Calculated properties

The H interstitial adjacent to a vacancy on the Zr sublattice in zirconium disilicide (Cmcm) was studied in r2SCAN (remark: not checked against measurements), where its formation energy relative to that of H's most stable site (extreme Zr-rich limit, where a native defect costs no energy) equals 3.59 eV, its formation energy relative to that of H's most stable site (extreme Si-rich limit, where a native defect costs no energy) equals 0.00 eV and its formation energy relative to that of H's most stable site (chemical potentials midway between their two extremes) equals 1.24 eV.
Re incorporated on the Al sublattice in wurtzite aluminum nitride (P6₃mc) (charge +2, 2 unpaired electrons) was studied in PBEsol (partly with r2SCAN force constants) + T-matrix (remark: not checked against measurements; the defect's scattering is probably a little low; a charged defect's resonance can depend on the cell's size; leaves out scattering by the defect's spin or reorientation), where its lowest resonant phonon-scattering frequency (sharp or broad, from the scattering phase shifts) equals 2.2 THz.
Be-Zr co-doped wurtzite GaN with 4.17% Be and 4.17% Zr on the cation sites (stress-free, one quasi-random Ga44Be2Zr2N48 cell, uniform polarization reversal through the layered hexagonal structure) was studied in r2SCAN+rVV10 (remark: this method missed its lab check; real films switch at far lower fields), where its intrinsic coercive field from the path's steepest slope (forward) equals 34.6 MV/cm and its intrinsic coercive field from the path's steepest slope (backward) equals 34.2 MV/cm.
Within rev-vdW-DF2//r2SCAN+rVV10, the etch step *Ta + *OH + HCl(g) + H2O(g) → *Ta-Cl + H2O(g) + H2O(g) (HCl turning OH into H2O, with H2O as the proton's relay) on amorphous Ta2O5 with 4.7 OH per nm² (at a site with one Ta that starts bonded to O at 1.90, O at 1.90, O at 1.90, O at 2.04, O at 2.09 and O at 2.10 Å, 1.27 nm² cell) (remark: not checked against measurements; a better way to the gas may need less; a higher saddle may lie on the way; one patch of a glass that a learned potential made; the saddle covers only a later part of the step; the surface is metastable, as it has a lower form) is found to have an overall barrier (largest rise from any state to a later one, desorption included) of 1.83 eV.
An In atom (bonded to 5 O at 2.06 to 2.29 Å) in amorphous In-Ga-Zn oxide (In:Ga:Zn = 10:1:1) (defect-free, quenched sample 5) was studied in LAK on r2SCAN geometries (remark: such values missed their lab check, which had only other elements; a learned potential made the glass), where its quadrupole coupling C_Q of ¹¹⁵In equals 238 MHz.
Vacancy-mediated Ir diffusion in ditungsten carbide (P-31m) (on W's site, paired with a vacancy of W) was studied in optB86b-vdW on r2SCAN geometries (remark: the same calculation in r2SCAN missed its lab check), where its activation energy of diffusion at a fixed vacancy concentration equals 2.42 eV.
Within HSE06, an N vacancy near the interface of amorphous Al2O3 on amorphous Si3N4 (3.1 Å into the amorphous Si3N4 from interface 2, at a site bonded to 3 Si) (remark: one site in one model; the carrier is trapped on other atoms nearby; this method missed its lab check) is found to have an isotropic N-14 hyperfine coupling of the atom with the most spin (charge state +2) of 30.8 MHz.
GeTe (R3m) (polar rhombohedral structure, in shear on (0001) along [-12-10], other stresses relaxed) was studied in r2SCAN, where its distance between the Ge-Te neighbours that the load stretches most (at 0% shear strain) equals 3.297 Å, its distance between the Ge-Te neighbours that the load stretches most (at 1.4% shear strain) equals 3.328 Å, its distance between the Ge-Te neighbours that the load stretches most (at 3.5% shear strain) equals 3.378 Å, its distance between the Ge-Te neighbours that the load stretches most (at 4.4% shear strain) equals 3.394 Å, its distance between the Ge-Te neighbours that the load stretches most (at 5.2% shear strain) equals 3.415 Å and its distance between the Ge-Te neighbours that the load stretches most (at 5.7% shear strain) equals 3.415 Å.